Simulation summary

compound; space group; theory; remark; magnetic moment [μB per atom]
rhombohedral Ir3Te8; -; r2SCAN+rVV10; -; 0.00
TlNi2Pr2; Cmmm, no. 65; r²SCAN; 4f moments left out; 0.00
BaGeN2; Pbca, no. 61; r²SCAN; -; 0.00
Li2KBN2; I4/mmm, no. 139; r²SCAN; -; 0.00
Sr15BaO16; Im-3m, no. 229; r2SCAN+rVV10; -; 0.00
Ba3NaO; Amm2, no. 38; r²SCAN; the magnetic order is undecided; 0.13
GaAlP2; P-4m2; HSE06+D3; -; 0.00
V2TaC; Cmcm, no. 63; r2SCAN+rVV10; -; 0.00
Fe8Co3ZnO16; P1, no. 1; r2SCAN+U; -; 0.68
V6Fe4Ca3O24; P-1, no. 2; r²SCAN; -; 0.00
CuCoMnGe2; Pmma, no. 51; r²SCAN; -; 0.00
AlHg2AgS4; I-42m, no. 121; HSE06; -; 0.00
RhHoO3; Pnma, no. 62; r²SCAN; 4f moments left out; 0.00
PbIn31N32; Pm-3m; r2SCANh; -; 0.00
Mg15OsSi16O48; Cm; r²SCAN; -; 0.00
Hf23PtN12; Pmm2, no. 25; r²SCAN; -; 0.00